{"formula": "FePS3", "sg": "C2/m", "case": "(001) in-plane biaxial strain of +2.25%, no out-of-plane cell relaxation", "xc": "HSEsol", "net magnetic moment [μB per atom]": 0.80}